{"formula": "CsCr₄VSe₈", "sg": "P-1", "xc": "r²SCAN", "μ0M [T]": 0.52}
{"formula": "Li2MgPuO4", "sg": "I-4m2", "xc": "r²SCAN", "μ0M [T]": 0.53}